Simulation summary

Calculations on Cs2WOBr5 in I4mm with AM05 (remark: doubtful: it includes the strain energy of another functional's geometry) yield a heat of formation of -1.6 eV atom⁻¹. With PET-OMat-S (machine-learned potential), we obtain for Fe4Si3Ge5 in #5 a heat of formation of -0.1 eV atom⁻¹. Calculations on Al5P2AsSb2 in #44 with DFT-HSE06 yield a heat of formation of -0.5 eV atom⁻¹. With rVV10, we obtain for MoTlOCl4 in C2 a heat of formation of -1.4 eV atom⁻¹.